## Sr+Zr co-substituted rocksalt AlN (cation-site fractions: 8.33% Sr, 8.33% Zr), fully relaxed Al40Sr4Zr4N48 supercell, one special quasi-random structure
HSE06 on r2SCAN+rVV10 geometries results
remark: the same calculation in r2SCAN+rVV10 missed its lab check
energy relative to the wurtzite phase: 382.1 meV per formula unit

## rock salt AlN with Li on 8.33% of the cation sites and Si on 16.7% of the cation sites, stress-free, one quasi-random Al36Si8Li4N48 cell
GGA-PBEsol results
remark: the same calculation in r2SCAN+rVV10 missed its lab check
energy relative to the wurtzite phase: 244.7 meV per formula unit

## layered hexagonal (held flat) Al0.75Sc0.25N with Mg on 4.17% of the cation sites and Si on 4.17% of the cation sites, stress-free, one quasi-random Al32Sc12Si2Mg2N48 cell
HSE06 on r2SCAN+rVV10 geometries results
remark: not checked against measurements
energy relative to the wurtzite phase: 114.2 meV per formula unit

## Be+Si co-substituted rocksalt GaN (cation-site fractions: 4.17% Be, 4.17% Si), fully relaxed Ga44Be2Si2N48 supercell, one special quasi-random structure
HSE06 on r2SCAN+rVV10 geometries results
remark: the same calculation in r2SCAN+rVV10 missed its lab check
energy relative to the wurtzite phase: 953.6 meV per formula unit